{"compound": "am-InGaZnO4", "system": "Ga atom (bonded to 4 O; 3.57 Å from the defect) at an O vacancy holding two H (charge 0; as two H on metals; the missing O was bonded to 2 In, 1 Ga and 1 Zn; nearest metals Ga at 2.1 Å, In at 2.2 Å, Zn at 2.3 Å, In at 2.5 Å and Zn at 3.2 Å)", "method": "r²SCAN", "remark": "not checked against measurements; a learned potential made the glass; with the core hole its sign may differ", "initial-state Ga 1s core-level shift (CLS) from the mean Ga binding energy in the defect-free film [eV]": 0.04, "change in the atom's initial-state Ga 1s binding energy on introducing the defect [eV]": 0.08}
{"compound": "am-Ga2O3", "system": "Ga atom (with a share of the trapped electrons; neighbours O at 1.86, 1.92 and 1.94 Å; nearest metal Ga at 2.41 Å; 2.48 Å from the defect) at interstitial H (charge -1; as a hydroxyl; nearest metals Ga at 2.5 Å, Ga at 2.6 Å, Ga at 2.6 Å, Ga at 2.7 Å and Ga at 3.0 Å)", "method": "r²SCAN", "remark": "not checked against measurements; a learned potential made the glass; metals trap two of the electrons, and in HSE06 such forms are almost never as stable as charge +1; without the cell's charged background, about 0.2 eV higher per unit of positive charge; with the core hole its sign may differ", "initial-state Ga 1s core-level shift (CLS) from the mean Ga binding energy in the defect-free film [eV]": -0.12, "change in the atom's initial-state Ga 1s binding energy on introducing the defect [eV]": -0.51}
{"compound": "a-Ga-Zn-O (cation ratio Ga:Zn = 1:1)", "system": "Ga atom (bonded to 4 O; 2.48 Å from the defect) at interstitial H (charge -1; as a hydroxyl; nearest metals Ga at 2.5 Å, Ga at 2.5 Å, Zn at 2.5 Å, Zn at 2.6 Å and Zn at 2.8 Å)", "method": "r²SCAN", "remark": "not checked against measurements; a learned potential made the glass; metals trap two of the electrons, and in HSE06 such forms are almost never as stable as charge +1; without the cell's charged background, about 0.2 eV higher per unit of positive charge; with the core hole its sign may differ", "initial-state Ga 1s core-level shift (CLS) from the mean Ga binding energy in the defect-free film [eV]": -0.44, "change in the atom's initial-state Ga 1s binding energy on introducing the defect [eV]": -0.04}
{"compound": "a-In–Ga–Zn–O with cation ratio In:Ga:Zn = 1:3:2", "system": "Ga atom (bonded to 4 O; 3.52 Å from the defect) at an O vacancy holding one H (charge -1; as H on metal; the missing O was bonded to 2 In and 1 Ga; nearest metals In at 1.4 Å, In at 1.8 Å, Ga at 2.3 Å, Zn at 3.4 Å and Zn at 3.4 Å)", "method": "r²SCAN", "remark": "not checked against measurements; a learned potential made the glass; metals trap two of the electrons, and in HSE06 such forms are almost never as stable as charge +1; without the cell's charged background, about 0.2 eV higher per unit of positive charge; with the core hole its sign may differ", "initial-state Ga 1s core-level shift (CLS) from the mean Ga binding energy in the defect-free film [eV]": -0.18, "change in the atom's initial-state Ga 1s binding energy on introducing the defect [eV]": -0.12}
{"compound": "amorphous In-Ga-Zn oxide (In:Ga:Zn = 4:2:3)", "system": "Ga atom (bonded to 4 O; 3.03 Å from the defect) at an O vacancy holding one H (charge +1; as H on metal; the missing O was bonded to 1 In, 1 Ga and 2 Zn; nearest metals Zn at 1.9 Å, Zn at 2.0 Å, Ga at 2.9 Å, Ga at 3.0 Å and In at 3.7 Å)", "method": "r²SCAN", "remark": "not checked against measurements; a learned potential made the glass; includes a lasting rearrangement of the glass; without the cell's charged background, about 0.2 eV higher per unit of positive charge; with the core hole its sign may differ", "initial-state Ga 1s core-level shift (CLS) from the mean Ga binding energy in the defect-free film [eV]": 0.34, "change in the atom's initial-state Ga 1s binding energy on introducing the defect [eV]": 0.08}
{"compound": "a-In–Ga–Zn–O with cation ratio In:Ga:Zn = 1:1:4", "system": "Ga atom (neighbours O at 1.79, 1.82 and 1.83 Å; H at 1.84 Å; nearest metal In at 3.15 Å; 1.84 Å from the defect) at an O vacancy holding one H (charge +1; as H on metal; the missing O was bonded to 2 Ga and 1 Zn; nearest metals Zn at 1.9 Å, Ga at 1.9 Å, Ga at 1.9 Å, Ga at 3.2 Å and Ga at 3.4 Å)", "method": "r²SCAN", "remark": "not checked against measurements; a learned potential made the glass; without the cell's charged background, about 0.2 eV higher per unit of positive charge; with the core hole its sign may differ", "initial-state Ga 1s core-level shift (CLS) from the mean Ga binding energy in the defect-free film [eV]": 0.53, "change in the atom's initial-state Ga 1s binding energy on introducing the defect [eV]": 0.80}
{"compound": "a-In-Ga-O (cation ratio In:Ga = 3:1)", "system": "Ga atom (bonded to 4 O; to 5 O without the defect; 2.50 Å from the defect) at an O vacancy holding one H (charge -1; as H on metal; the missing O was bonded to 2 In and 2 Ga; nearest metals Ga at 2.0 Å, In at 2.2 Å, In at 2.4 Å, Ga at 2.5 Å and Ga at 3.3 Å)", "method": "r²SCAN", "remark": "not checked against measurements; a learned potential made the glass; it may ionize in a larger cell; metals trap two of the electrons, and in HSE06 such forms are almost never as stable as charge +1; includes a lasting rearrangement of the glass; without the cell's charged background, about 0.2 eV higher per unit of positive charge; with the core hole its sign may differ", "initial-state Ga 1s core-level shift (CLS) from the mean Ga binding energy in the defect-free film [eV]": -0.05, "change in the atom's initial-state Ga 1s binding energy on introducing the defect [eV]": 0.04}
{"compound": "a-In–Ga–Zn–O with cation ratio In:Ga:Zn = 2:1:1", "system": "Ga atom (bonded to 5 O; 3.97 Å from the defect) at an O vacancy (charge 0; the missing O was bonded to 3 In and 1 Zn; nearest metals In at 1.8 Å, In at 2.0 Å, Zn at 2.1 Å, In at 2.6 Å and Ga at 3.3 Å)", "method": "r²SCAN", "remark": "not checked against measurements; a learned potential made the glass; with the core hole its sign may differ", "initial-state Ga 1s core-level shift (CLS) from the mean Ga binding energy in the defect-free film [eV]": 0.08, "change in the atom's initial-state Ga 1s binding energy on introducing the defect [eV]": 0.17}
{"compound": "a-In-Ga-O (cation ratio In:Ga = 1:1)", "system": "Ga atom (bonded to 6 O; 3.72 Å from the defect) at an O vacancy holding one H (charge -1; as H on metal; the missing O was bonded to 1 In and 2 Ga; nearest metals In at 1.5 Å, Ga at 1.7 Å, Ga at 2.7 Å, Ga at 3.5 Å and In at 3.7 Å)", "method": "r²SCAN", "remark": "not checked against measurements; a learned potential made the glass; metals trap two of the electrons, and in HSE06 such forms are almost never as stable as charge +1; without the cell's charged background, about 0.2 eV higher per unit of positive charge; with the core hole its sign may differ", "initial-state Ga 1s core-level shift (CLS) from the mean Ga binding energy in the defect-free film [eV]": -0.10, "change in the atom's initial-state Ga 1s binding energy on introducing the defect [eV]": 0.18}
{"compound": "amorphous Ga-Zn oxide (Ga:Zn = 5:1)", "system": "Ga atom (bonded to 4 O; 3.52 Å from the defect) at an O vacancy holding one H (charge -1; as H on metal; the missing O was bonded to 3 Ga; nearest metals Ga at 1.3 Å, Ga at 2.0 Å, Ga at 2.4 Å, Ga at 3.0 Å and Ga at 3.5 Å)", "method": "r²SCAN", "remark": "not checked against measurements; a learned potential made the glass; metals trap two of the electrons, and in HSE06 such forms are almost never as stable as charge +1; without the cell's charged background, about 0.2 eV higher per unit of positive charge; with the core hole its sign may differ", "initial-state Ga 1s core-level shift (CLS) from the mean Ga binding energy in the defect-free film [eV]": -0.61, "change in the atom's initial-state Ga 1s binding energy on introducing the defect [eV]": -0.01}